compound & space group & functional & E_vac − E_F [eV] \\
\hline
Cs2 In1 Pt2(0001) slab & P-3m1 & r2SCAN+rVV10 & 2.02 \\